Within r²SCAN+rVV10, Sn2SSe [Amm2] (-1.5% biaxial strain in the (001) plane) (remark: doubtful: the gap is so narrow that the bands may be crossed or inverted) is found to have a calculated smallest direct gap of 0.981 eV.
Within DFT (PBE), the tungsten molybdenum sulfide WMo₃S₈ [No. 25] (in the WMo₃Se₈ lattice) is found to have a calculated smallest direct gap of 1.074 eV.
Within HSE06 hybrid DFT, a two-dimensional structure of Sn₂S₃Se is found to have a calculated smallest direct gap of 1.927 eV.
the strontium lead zirconium oxide SrPbZr₂O₆ [No. 25] (+0.8% isotropic strain within the (010) plane) was studied in HSE06 hybrid DFT, where its calculated smallest direct gap equals 4.887 eV.